DFT results

A N interstitial (N_i) in c-BN (ground-state structure at each charge state q) was studied in DD-r2SCAN (remark: not checked against measurements), where its algebraically smallest eigenvalue of P_ij, the elastic dipole tensor, in the -1 charge state with E_F at the valence-band edge (positive if the crystal expands) equals 18.6 eV, its intermediate principal value of the force dipole tensor (elastic dipole, positive for dilation of the crystal) in the -1 charge state, E_F at the valence band top equals 18.6 eV and its largest principal elastic dipole component, q = -1, Fermi level referenced to and set at the VBM (positive sign for lattice dilation) equals 51.1 eV.

Li on Ga's site in β-Ga2O3 (C2/m) (in its lowest form at each charge) was studied in HSEsol (remark: not checked against measurements), where its algebraically smallest eigenvalue of P_ij, the elastic dipole tensor, in the -2 charge state with E_F at the valence-band edge (positive if the crystal expands) equals 2.8 eV, its intermediate principal value of the force dipole tensor (elastic dipole, positive for dilation of the crystal) in the -2 charge state, E_F at the valence band top equals 4.0 eV and its largest principal elastic dipole component, q = -2, Fermi level referenced to and set at the VBM (positive sign for lattice dilation) equals 4.4 eV.

The N–vacancy complex (N_O–Vac_Mg) in rock-salt MgO (ground-state structure at each charge state q) was studied in DD-r2SCAN (remark: the supercell may bias an open shell's anisotropy; not checked against measurements), where its algebraically smallest eigenvalue of P_ij, the elastic dipole tensor, in the -2 charge state with E_F at the valence-band edge (positive if the crystal expands) equals 6.5 eV, its intermediate principal value of the force dipole tensor (elastic dipole, positive for dilation of the crystal) in the -2 charge state, E_F at the valence band top equals 9.0 eV and its largest principal elastic dipole component, q = -2, Fermi level referenced to and set at the VBM (positive sign for lattice dilation) equals 9.0 eV.

A substitutional Ir impurity at the Ga site (Ir_Ga) in monoclinic InGaZnO4 (P2/m) (cation-ordered structure, lowest-energy configuration for each charge state) was studied in DD-r2SCAN (remark: not checked against measurements), where its algebraically smallest eigenvalue of P_ij, the elastic dipole tensor, in the +2 charge state with E_F at the valence-band edge (positive if the crystal expands) equals 6.2 eV, its intermediate principal value of the force dipole tensor (elastic dipole, positive for dilation of the crystal) in the +2 charge state, E_F at the valence band top equals 9.6 eV and its largest principal elastic dipole component, q = +2, Fermi level referenced to and set at the VBM (positive sign for lattice dilation) equals 15.4 eV.

Within DFT-HSE06, the O interstitial (O_i) in 4H-SiC (ground-state structure at each charge state q) (remark: not checked against measurements) is found to have an algebraically smallest eigenvalue of P_ij, the elastic dipole tensor, in the -2 charge state with E_F at the valence-band edge (positive if the crystal expands) of 11.0 eV, an intermediate principal value of the force dipole tensor (elastic dipole, positive for dilation of the crystal) in the -2 charge state, E_F at the valence band top of 11.0 eV and a largest principal elastic dipole component, q = -2, Fermi level referenced to and set at the VBM (positive sign for lattice dilation) of 21.8 eV.

Within DD-r2SCAN, the F–H complex (F_i–H_i) in monoclinic ZrO2 (P21/c) (ground-state structure at each charge state q) (remark: the pair may not be bound; not checked against measurements) is found to have an algebraically smallest eigenvalue of P_ij, the elastic dipole tensor, in the -2 charge state with E_F at the valence-band edge (positive if the crystal expands) of 2.6 eV, an intermediate principal value of the force dipole tensor (elastic dipole, positive for dilation of the crystal) in the -2 charge state, E_F at the valence band top of 6.9 eV and a largest principal elastic dipole component, q = -2, Fermi level referenced to and set at the VBM (positive sign for lattice dilation) of 10.3 eV.

A substitutional Cd impurity at the Si site (Cd_Si) in quartz (SiO2) (P3221) (ground-state structure at each charge state q) was studied in DFT-HSE06 (remark: the supercell may bias an open shell's anisotropy; not checked against measurements), where its algebraically smallest eigenvalue of P_ij, the elastic dipole tensor, in the -1 charge state with E_F at the valence-band edge (positive if the crystal expands) equals 1.0 eV, its intermediate principal value of the force dipole tensor (elastic dipole, positive for dilation of the crystal) in the -1 charge state, E_F at the valence band top equals 3.5 eV and its largest principal elastic dipole component, q = -1, Fermi level referenced to and set at the VBM (positive sign for lattice dilation) equals 11.3 eV.

An As vacancy defect (Vac_As) in zinc-blende AlAs (F-43m) (ground-state structure at each charge state q) was studied in DFT-HSE06 (remark: not checked against measurements), where its algebraically smallest eigenvalue of P_ij, the elastic dipole tensor, in the -1 charge state with E_F at the valence-band edge (positive if the crystal expands) equals -16.7 eV, its intermediate principal value of the force dipole tensor (elastic dipole, positive for dilation of the crystal) in the -1 charge state, E_F at the valence band top equals -16.7 eV and its largest principal elastic dipole component, q = -1, Fermi level referenced to and set at the VBM (positive sign for lattice dilation) equals -2.5 eV.

Interstitial H in cubic Sc2O3 (Ia-3) (in its lowest form at each charge) was studied in DFT-HSE06 (remark: not checked against measurements), where its algebraically smallest eigenvalue of P_ij, the elastic dipole tensor, in the +1 charge state with E_F at the valence-band edge (positive if the crystal expands) equals 1.0 eV, its intermediate principal value of the force dipole tensor (elastic dipole, positive for dilation of the crystal) in the +1 charge state, E_F at the valence band top equals 2.6 eV and its largest principal elastic dipole component, q = +1, Fermi level referenced to and set at the VBM (positive sign for lattice dilation) equals 5.0 eV.

Within DFT-r2SCAN, an O interstitial (O_i) in cubic Y2O3 (ground-state structure at each charge state q) (remark: not checked against measurements) is found to have an algebraically smallest eigenvalue of P_ij, the elastic dipole tensor, in the -2 charge state with E_F at the valence-band edge (positive if the crystal expands) of 8.1 eV, an intermediate principal value of the force dipole tensor (elastic dipole, positive for dilation of the crystal) in the -2 charge state, E_F at the valence band top of 11.1 eV and a largest principal elastic dipole component, q = -2, Fermi level referenced to and set at the VBM (positive sign for lattice dilation) of 11.1 eV.

Within DFT-r2SCAN, the H–O complex (H_i–O_i) in ferroelectric orthorhombic HfO2 (ground-state structure at each charge state q) (remark: not checked against measurements) is found to have an algebraically smallest eigenvalue of P_ij, the elastic dipole tensor, in the +1 charge state with E_F at the valence-band edge (positive if the crystal expands) of 4.1 eV, an intermediate principal value of the force dipole tensor (elastic dipole, positive for dilation of the crystal) in the +1 charge state, E_F at the valence band top of 10.5 eV and a largest principal elastic dipole component, q = +1, Fermi level referenced to and set at the VBM (positive sign for lattice dilation) of 20.1 eV.

Within DFT-r2SCAN, a substitutional Hg impurity at the Si site (Hg_Si) in beta-Si3N4 (ground-state structure at each charge state q) (remark: not checked against measurements) is found to have an algebraically smallest eigenvalue of P_ij, the elastic dipole tensor, in the -2 charge state with E_F at the valence-band edge (positive if the crystal expands) of 20.9 eV, an intermediate principal value of the force dipole tensor (elastic dipole, positive for dilation of the crystal) in the -2 charge state, E_F at the valence band top of 31.4 eV and a largest principal elastic dipole component, q = -2, Fermi level referenced to and set at the VBM (positive sign for lattice dilation) of 32.0 eV.

The As–H complex (As_N–H_i) in hexagonal GaN (ground-state structure at each charge state q) was studied in DFT-r2SCAN (remark: not checked against measurements), where its algebraically smallest eigenvalue of P_ij, the elastic dipole tensor, in the +1 charge state with E_F at the valence-band edge (positive if the crystal expands) equals 20.4 eV, its intermediate principal value of the force dipole tensor (elastic dipole, positive for dilation of the crystal) in the +1 charge state, E_F at the valence band top equals 29.1 eV and its largest principal elastic dipole component, q = +1, Fermi level referenced to and set at the VBM (positive sign for lattice dilation) equals 34.2 eV.

Within DFT-HSE06, an Al vacancy defect (Vac_Al) in sapphire (Al2O3) (ground-state structure at each charge state q) (remark: the supercell may bias an open shell's anisotropy; not checked against measurements) is found to have an algebraically smallest eigenvalue of P_ij, the elastic dipole tensor, in the -2 charge state with E_F at the valence-band edge (positive if the crystal expands) of 1.7 eV, an intermediate principal value of the force dipole tensor (elastic dipole, positive for dilation of the crystal) in the -2 charge state, E_F at the valence band top of 11.3 eV and a largest principal elastic dipole component, q = -2, Fermi level referenced to and set at the VBM (positive sign for lattice dilation) of 13.6 eV.

Within DFT-HSE06, O on N's site next to a vacancy of N in Si2N2O (Cmc21) (in its lowest form at each charge) (remark: the supercell may bias an open shell's anisotropy; not checked against measurements) is found to have an algebraically smallest eigenvalue of P_ij, the elastic dipole tensor, in the -1 charge state with E_F at the valence-band edge (positive if the crystal expands) of -8.0 eV, an intermediate principal value of the force dipole tensor (elastic dipole, positive for dilation of the crystal) in the -1 charge state, E_F at the valence band top of 2.3 eV and a largest principal elastic dipole component, q = -1, Fermi level referenced to and set at the VBM (positive sign for lattice dilation) of 14.7 eV.

Interstitial Li next to interstitial O in diamond cubic Si (Fd-3m) (in its lowest form at each charge) was studied in DFT-HSE06, where its algebraically smallest eigenvalue of P_ij, the elastic dipole tensor, in the +1 charge state with E_F at the valence-band edge (positive if the crystal expands) equals 5.9 eV, its intermediate principal value of the force dipole tensor (elastic dipole, positive for dilation of the crystal) in the +1 charge state, E_F at the valence band top equals 6.2 eV and its largest principal elastic dipole component, q = +1, Fermi level referenced to and set at the VBM (positive sign for lattice dilation) equals 20.0 eV.